{"formula": "amorphous Ga-Zn oxide (Ga:Zn = 1:2)", "case": "O atom (neighbours Ga at 1.81 Å (which has 4 O), Zn at 1.91 Å (4 O), Zn at 1.93 Å (4 O); 3.76 Å from the defect) at an O vacancy (charge 0; the missing O was bonded to 2 Ga and 1 Zn; nearest metals Ga at 1.6 Å, Ga at 1.6 Å, Zn at 2.9 Å, Zn at 3.4 Å and Zn at 3.4 Å), 1 eV broadening, energy scale calibrated to ZnO's measured peak", "xc": "LAK with a full core hole on r2SCAN geometries", "remark": "not checked against measurements; a learned potential made the glass; includes a lasting rearrangement of the glass", "O K-edge XANES peak height (absolute cross section, peak 1 of 3) [Mb]": 1.00, "O K-edge absorption cross section at the 2nd of 3 peaks [Mb]": 1.18, "O K-edge XAS peak height (absolute cross section, 3rd of 3 peaks) [Mb]": 0.42}
{"formula": "ordered Ga0.5Al0.5Sb", "sg": "P-4m2, no. 115", "case": "substitutional arsenic impurity at the gallium site, ordered alloy", "xc": "HSE", "zero-phonon line energy E_ZPL for capture of an electron by the defect with charge +1 [eV]": 0.58, "reorganization energy for electron capture by the q = +1 defect [eV]": 0.07, "Eem (radiative e⁻ capture, initial charge +1) [eV]": 0.51, "full width at half maximum of the emission band at 300 K for electron capture at charge +1 [eV]": 0.14}
{"formula": "adsorbate-free monoclinic HfO2(001) surface", "case": "ordered monolayer of the carboxylic acid C8H8O2 (R-COOH → RCOO* + H*, R = benzyl, H* on a surface anion), 3.79 molecules per square nanometre, with 2 in the computational cell", "xc": "rev-vdW-DF2", "remark": "not checked against measurements; the surface may rebuild to a lower form; includes a rearrangement of the surface", "monolayer formation energy per molecule from the uncoated substrate and the vapor (negative values favorable) [eV]": -2.79, "reaction energy per unit area relative to the uncoated surface and gas-phase molecules (negative = favorable) [eV/nm²]": -10.6}
{"formula": "hexagonal La2O3", "case": "substitutional vanadium impurity at the lanthanum site, net spin moment: 1 μB for charge +1, 2 μB for charge 0", "xc": "DD-r2SCAN", "remark": "the host also self-traps holes; such values missed their lab check", "full width at half maximum of the emission band at 0 K for hole capture at charge 0 [eV]": 0.57}
{"formula": "gaseous GaClI", "case": "name: chloroiodogallium", "xc": "binary-encounter-Bethe (BEB) theory on G0W0 levels//ωB97X-D3(BJ)", "remark": "not checked against measurements", "electron energy at the peak of the ionisation cross section [eV]": 60}
{"formula": "h-BN", "sg": "P63/mmc", "case": "N on B's site next to Si on B's site, at the measured lattice, charge +1", "xc": "r²SCAN", "Q_B (Bader, single atom at r = 3.7 Å from the defect centre) [e]": 2.22, "Q_B (Bader, single atom at r = 3.8 Å from the defect centre) [e]": 2.22, "Q_B (Bader, single atom at r = 3.9 Å from the defect centre) [e]": 2.21}
{"formula": "monoclinic ZrO2", "sg": "P21/c, no. 14", "case": "pair made of a hydrogen interstitial defect and a substitutional scandium impurity at the zirconium site, charge -1, spin 1/2, about C1 symmetry, nucleus: Zr with 7 O at 2.04 to 2.29 Å, 3.39 Å from the atom with the most spin", "xc": "PBEsol on HSE06 geometries", "remark": "not checked against measurements; this charge is never the stable one", "quadrupole interaction constant eQV_zz/h for zirconium-91 [MHz]": -19.8}
{"formula": "α-Al2O3", "sg": "R-3c, no. 167", "case": "iridium interstitial defect, charge +2, spin 1/2, about Ci symmetry, nucleus: Al with 6 O at 1.82 to 2.08 Å, 2.87 Å from the atom with the most spin, mean of 2 alike", "xc": "DD-PBE0 on HSE06 geometries", "remark": "the isotropic part lacks core polarization", "isotropic ²⁷Al HFCC [MHz]": -2.98, "²⁷Al dipolar hyperfine coupling b (A∥ = a_iso + 2b) [MHz]": 0.57}
{"formula": "bare Co(0001)", "case": "C atom (in CO; bonded to O, and to Co of the surface) of the adsorbed product of the step CCTBA → CO* + C11H10Co2O5* (CCTBA dissociates at its Co-C bond), coverage 1.19 per nm²", "xc": "r2SCAN ΔSCF on r2SCAN+rVV10 geometries", "remark": "not checked against measurements; the product may have lower forms", "core-level C 1s binding-energy shift (relative to C bonded to O and Co in gaseous CCTBA, a mean over 6 such atoms, after adding the adsorbate-free surface's work function) [eV]": -2.53, "initial-state part of the C 1s shift (relative to C bonded to O and Co in gaseous CCTBA, a mean over 6 such atoms, after adding the adsorbate-free surface's work function) [eV]": 0.12, "final-state (screening) part of the C 1s shift (relative to C bonded to O and Co in gaseous CCTBA, a mean over 6 such atoms, after adding the adsorbate-free surface's work function) [eV]": -2.65}
{"formula": "AlN", "case": "pair made of a substitutional zinc impurity at the aluminum site and a substitutional oxygen impurity at the nitrogen site, charge +1, spin 1/2, about Cs symmetry, nucleus: N with 3 Al at 1.86 to 1.90 Å and 1 Zn at 1.92 Å, 3.26 Å from the atom with the most spin, mean of 2 alike", "xc": "r2SCAN on HSE06 geometries", "remark": "in a test radical the isotropic part was over 25% off the all-electron value", "a_iso(¹⁴N) [MHz]": 5.38, "dipolar hyperfine coupling T of ¹⁴N (A∥ = A_iso + 2T) [MHz]": 5.31}
{"formula": "NH2/NH-terminated β-Si3N4(0001) (6.0 NH2 nm⁻², 6.0 NH nm⁻²)", "case": "band of the Si-N stretch of NH2 bonded to Si (mixed with the motion of the slab's own bonds; 4 modes per cell) at the reacting site after the step Mo(CO)6 → Mo(CO)5* + CO, cell area 1.5 nm²", "xc": "r2SCAN+rVV10", "remark": "such values missed their lab check in r2SCAN+rVV10; the product may have lower forms", "harmonic wavenumber of the lowest mode in the band [1/cm]": 823, "upper end of the band's harmonic frequency range [1/cm]": 863}
{"formula": "2×1 reconstruction of clean Si0.75Ge0.25(001)", "case": "band of the symmetric As-H stretch of AsH2 bonded to Si (one mode per cell) at the reacting site after the step AsH3(g) → AsH2* + H* (at the two atoms of one dimer (bare Si and bare Si)), cell area 2.4 nm²", "xc": "r2SCAN+rVV10", "remark": "the product may have lower forms", "harmonic frequency ω [1/cm]": 2129, "anharmonicity-corrected wavenumber (Morse model) [1/cm]": 2047, "harmonic frequency with H replaced by D [1/cm]": 1515}